Calculated properties

When BaSbO$_3$ in R-3, rhombohedral (under biaxial strain of -2.25% in the (11-20) plane, other dimensions fixed) is calculated with DFT-PBEsol, the lowest zone-centre optic mode frequency (negative when imaginary) is 49.16 cm-1.

We ran DFT-r2SCAN on InMnVF$_6$ in P312, trigonal (remark: doubtful: the run may have ended in a false, metastable or unconverged electronic or spin state) and found that its lowest zone-centre optic mode frequency (negative when imaginary) is -573.4 cm-1.

We ran DFT-PBEsol on ordered ZnSe$_{0.75}$Te$_{0.25}$ in R3m, rhombohedral and found that its lowest zone-centre optic mode frequency (negative when imaginary) is 37.02 cm-1.

We ran DFT-PBEsol on HgHf$_2$Ti in P4/mmm, tetragonal and found that its lowest zone-centre optic mode frequency (negative when imaginary) is 75.18 cm-1.